Simulation summary

the product complex of the gas-phase protolysis ZrF4 + HBr → ZrBrF3 + HF, singlet by ωB97X-D3(BJ) -> Zr–F separation for the bond that undergoes scission in the reaction 2.45 angstrom, Mayer bond order for the zirconium–fluorine bond that undergoes cleavage in the reaction 0.20, H–Br separation for the bond that undergoes scission in the reaction 2.42 angstrom, Mayer bond order for the hydrogen–bromine bond that undergoes cleavage in the reaction 0.07, separation of the zirconium and bromine atoms between which the reaction forms a bond 2.55 angstrom, MBO of the Zr–Br bond that forms in the reaction 0.86
abstraction reaction ZrF4 + GeH3 → ZrF3 + GeH3F in the gas phase by ωB97X-D3(BJ) -> Zr–F bond distance (reacting bond, first reactant) 1.90 angstrom, Mayer bond order of the reacting Zr-F bond in the first reactant 0.92, Zr partial charge in the first reactant (Hirshfeld scheme) 1.06 e